Computed values

At the r2SCAN on HSE06 geometries level, a palladium substitutional on hafnium (Pd$_{Hf}$) in monoclinic HfO$_2$ (charge +2, spin 1, about C1 symmetry, nucleus: O with 1 Pd at 2.00 Å and 2 Hf at 2.29 to 2.39 Å, with the most spin) (remark: in a test radical the isotropic part was over 25% off the all-electron value) shows a ¹⁷O Fermi contact term of -47.9 MHz and a uniaxial hyperfine constant b of the oxygen-17 nucleus (A∥ = a + 2b) of -51.3 MHz.